DFT results

At the DFT (r2SCAN) level, LaPtAuAl5 intermetallic [#44] shows an absorptive part of the interband relative permittivity at 0.5 eV of 38, an absorptive part of the interband relative permittivity at 0.75 eV of 21, an absorptive part of the interband relative permittivity at 1 eV of 25, an absorptive part of the interband relative permittivity at 1.25 eV of 25, an absorptive part of the interband relative permittivity at 1.5 eV of 27 and an absorptive part of the interband relative permittivity at 2 eV of 28.
At the DFT (r2SCAN) level, NiIrPt intermetallic [#129] shows an absorptive part of the interband relative permittivity at 3 eV of 13 and an absorptive part of the interband relative permittivity at 5 eV of 5.3.
According to DFT (r2SCAN), La2Zn3Ga4Al intermetallic [#115] has an absorptive part of the interband relative permittivity at 0.5 eV of 50, an absorptive part of the interband relative permittivity at 0.75 eV of 41, an absorptive part of the interband relative permittivity at 1 eV of 37, an absorptive part of the interband relative permittivity at 1.25 eV of 31, an absorptive part of the interband relative permittivity at 1.5 eV of 26 and an absorptive part of the interband relative permittivity at 2 eV of 27.
According to DFT (r2SCAN), Mg2Zn16Ga intermetallic [#160] has an absorptive part of the interband relative permittivity at 0.5 eV of 210, an absorptive part of the interband relative permittivity at 0.75 eV of 112, an absorptive part of the interband relative permittivity at 1 eV of 70, an absorptive part of the interband relative permittivity at 1.25 eV of 49, an absorptive part of the interband relative permittivity at 1.5 eV of 45 and an absorptive part of the interband relative permittivity at 2 eV of 35.
According to DFT (r2SCAN), La4RhPd3 [Pmm2] has an absorptive part of the interband relative permittivity at 0.5 eV of 35, an absorptive part of the interband relative permittivity at 0.75 eV of 21, an absorptive part of the interband relative permittivity at 1 eV of 18, an absorptive part of the interband relative permittivity at 1.25 eV of 17, an absorptive part of the interband relative permittivity at 1.5 eV of 19 and an absorptive part of the interband relative permittivity at 2 eV of 18.
At the r²SCAN+rVV10 level, NbNi2Te2Se [#11] shows an absorptive part of the interband relative permittivity at 3 eV of 11 and an absorptive part of the interband relative permittivity at 5 eV of 8.1.
At the DFT (r2SCAN) level, CeCm4O10 [#139] shows an absorptive part of the interband relative permittivity at 3 eV of 2.6 and an absorptive part of the interband relative permittivity at 5 eV of 3.1.
According to DFT (r2SCAN), Ca2AuGa intermetallic [#38] has an absorptive part of the interband relative permittivity at 0.5 eV of 37, an absorptive part of the interband relative permittivity at 0.75 eV of 38, an absorptive part of the interband relative permittivity at 1 eV of 24, an absorptive part of the interband relative permittivity at 1.25 eV of 17, an absorptive part of the interband relative permittivity at 1.5 eV of 12 and an absorptive part of the interband relative permittivity at 2 eV of 9.0.
At the DFT (r2SCAN) level, lanthanum palladium germanide (La2Pd5Ge2) [#123] shows an absorptive part of the interband relative permittivity at 3 eV of 10 and an absorptive part of the interband relative permittivity at 5 eV of 9.7.
At the DFT (r2SCAN) level, Y2PtAg3 [Pmm2] shows an absorptive part of the interband relative permittivity at 0.5 eV of 64, an absorptive part of the interband relative permittivity at 0.75 eV of 48, an absorptive part of the interband relative permittivity at 1 eV of 35, an absorptive part of the interband relative permittivity at 1.25 eV of 24, an absorptive part of the interband relative permittivity at 1.5 eV of 19 and an absorptive part of the interband relative permittivity at 2 eV of 11.
According to DFT (r2SCAN), Sr3Zn7Ga4 intermetallic [#12] has an absorptive part of the interband relative permittivity at 3 eV of 12 and an absorptive part of the interband relative permittivity at 5 eV of 4.6.
At the DFT (r2SCAN) level, SrSc2MgAu4 intermetallic [#166] shows an absorptive part of the interband relative permittivity at 3 eV of 6.4 and an absorptive part of the interband relative permittivity at 5 eV of 7.1.
At the DFT (r2SCAN) level, BaMgAg2In intermetallic [#119] shows an absorptive part of the interband relative permittivity at 0.5 eV of 71, an absorptive part of the interband relative permittivity at 0.75 eV of 52, an absorptive part of the interband relative permittivity at 1 eV of 41, an absorptive part of the interband relative permittivity at 1.25 eV of 27, an absorptive part of the interband relative permittivity at 1.5 eV of 18 and an absorptive part of the interband relative permittivity at 2 eV of 7.5.
At the DFT (r2SCAN) level, ScPt2Al intermetallic [#225] shows an absorptive part of the interband relative permittivity at 0.5 eV of 56, an absorptive part of the interband relative permittivity at 0.75 eV of 47, an absorptive part of the interband relative permittivity at 1 eV of 56, an absorptive part of the interband relative permittivity at 1.25 eV of 19, an absorptive part of the interband relative permittivity at 1.5 eV of 8.7 and an absorptive part of the interband relative permittivity at 2 eV of 3.8.
At the DFT (r2SCAN) level, CaGaGe3 [P21/m] shows an absorptive part of the interband relative permittivity at 0.5 eV of 4.6, an absorptive part of the interband relative permittivity at 0.75 eV of 5.5, an absorptive part of the interband relative permittivity at 1 eV of 9.5, an absorptive part of the interband relative permittivity at 1.25 eV of 12, an absorptive part of the interband relative permittivity at 1.5 eV of 15 and an absorptive part of the interband relative permittivity at 2 eV of 19.
According to DFT (r2SCAN), tantalum arsenide (TaAs) [#109] has an absorptive part of the interband relative permittivity at 3 eV of 15 and an absorptive part of the interband relative permittivity at 5 eV of 14.
At the DFT (r2SCAN) level, Ca2MgAg3Sn4 intermetallic [#115] shows an absorptive part of the interband relative permittivity at 3 eV of 14 and an absorptive part of the interband relative permittivity at 5 eV of 4.9.
At the DFT (r2SCAN) level, Sc4CuZnAl2 intermetallic [#166] shows an absorptive part of the interband relative permittivity at 0.5 eV of 50, an absorptive part of the interband relative permittivity at 0.75 eV of 10, an absorptive part of the interband relative permittivity at 1 eV of 9.2, an absorptive part of the interband relative permittivity at 1.25 eV of 18, an absorptive part of the interband relative permittivity at 1.5 eV of 29 and an absorptive part of the interband relative permittivity at 2 eV of 20.
At the DFT (r2SCAN) level, Zr2Ga intermetallic [#194] shows an absorptive part of the interband relative permittivity at 0.5 eV of 26, an absorptive part of the interband relative permittivity at 0.75 eV of 24, an absorptive part of the interband relative permittivity at 1 eV of 24, an absorptive part of the interband relative permittivity at 1.25 eV of 24, an absorptive part of the interband relative permittivity at 1.5 eV of 19 and an absorptive part of the interband relative permittivity at 2 eV of 20.
At the DFT (r2SCAN) level, lithium dysprosium antimonide (Li3DySb2) [#164] shows an absorptive part of the interband relative permittivity at 0.5 eV of 0.08, an absorptive part of the interband relative permittivity at 0.75 eV of 0.01, an absorptive part of the interband relative permittivity at 1 eV of 0.01, an absorptive part of the interband relative permittivity at 1.25 eV of 4.7, an absorptive part of the interband relative permittivity at 1.5 eV of 6.7 and an absorptive part of the interband relative permittivity at 2 eV of 16.
At the DFT (r2SCAN) level, thulium magnesium germanide (Tm2MgGe2) [#127] shows an absorptive part of the interband relative permittivity at 3 eV of 15 and an absorptive part of the interband relative permittivity at 5 eV of 8.9.
At the DFT (r2SCAN) level, Ta6Nb5Pt intermetallic [#71] shows an absorptive part of the interband relative permittivity at 3 eV of 16 and an absorptive part of the interband relative permittivity at 5 eV of 17.
At the DFT (r2SCAN) level, BaMg2NiIn [P4/mmm] shows an absorptive part of the interband relative permittivity at 3 eV of 13 and an absorptive part of the interband relative permittivity at 5 eV of 4.1.
At the DFT (r2SCAN) level, Ta2V3B6 [Cmmm] shows an absorptive part of the interband relative permittivity at 0.5 eV of 65, an absorptive part of the interband relative permittivity at 0.75 eV of 35, an absorptive part of the interband relative permittivity at 1 eV of 35, an absorptive part of the interband relative permittivity at 1.25 eV of 34, an absorptive part of the interband relative permittivity at 1.5 eV of 28 and an absorptive part of the interband relative permittivity at 2 eV of 20.